amorphous SiO$_{2}$ surface with an OH density of 4.1 nm⁻², reaction O-H* + Ru(PhEt)(Et-chd) → O-Ru(PhEt)(Et-chd·H)* (Ru(PhEt)(Et-chd) = (1-ethyl-1,4-cyclohexadiene)(ethylbenzene)ruthenium) at a full inhibitor layer of bis(dimethylamino)dimethylsilane (bound by SiMe2(NMe2)2 + H* → SiC4H12N* + C2H7N; 2.1 per nm²), less one molecule per cell,, 1.45 nm² supercell by r2SCAN+rVV10 (remark: a spectator ligand has slipped on or left its metal; one patch of a glass that a learned potential made; the reference layer relaxed to a lower form; the slab has a lower form) => Bader net atomic charge of the reacting O at the saddle point -1.49 e, Bader net atomic charge of the reacting H at the saddle point 0.34 e, Bader net atomic charge of the reacting Ru at the saddle point 0.75 e, Bader net atomic charge of the reacting C at the saddle point -0.22 e